{"compound": "Hf2Mo3Cr", "space_group": "R-3m", "method": "DFT-r2SCAN", "average DOS within approximately ±0.4 eV of the Fermi level [states/eV per atom]": 0.579}
{"compound": "ZrPt2S2Te4", "space_group": "P3m1", "system": "substitutional P on the S site (site 2 of 2), 1 in 8", "method": "rev-vdW-DF2", "average DOS within approximately ±0.4 eV of the Fermi level [states/eV per atom]": 0.352}
{"compound": "Ta2RuAl3", "space_group": "P6_3/mmc", "system": "neutral Ru vacancy, 36-atom cell", "method": "r²SCAN+D3(BJ)-ATM", "average DOS within approximately ±0.4 eV of the Fermi level [states/eV per atom]": 0.605}
{"compound": "Ti5Se4", "space_group": "I4/m", "system": "substitutional I on the Se site, 1 in 12", "method": "SG4", "average DOS within approximately ±0.4 eV of the Fermi level [states/eV per atom]": 0.708}
{"compound": "Hf2Zr7", "space_group": "P-62m", "system": "substitutional Ti on the Zr site (11-fold site), 1 in 21", "method": "DFT-r2SCAN", "average DOS within approximately ±0.4 eV of the Fermi level [states/eV per atom]": 1.049}
{"compound": "BaCa3Al8", "space_group": "Cm", "system": "substitutional In on the Al site (site 2 of 4), 1 in 24", "method": "DFT-HSE06", "average DOS within approximately ±0.4 eV of the Fermi level [states/eV per atom]": 0.432}
{"compound": "TaPt", "space_group": "Pmma", "system": "neutral Pt vacancy (site 1 of 2), 24-atom cell", "method": "DFT-HSE06", "average DOS within approximately ±0.4 eV of the Fermi level [states/eV per atom]": 0.416}
{"compound": "Mg5AgZn2", "space_group": "Fmmm", "system": "substitutional Al on the Zn site, 1 in 8", "method": "DFT-r2SCAN", "average DOS within approximately ±0.4 eV of the Fermi level [states/eV per atom]": 0.316}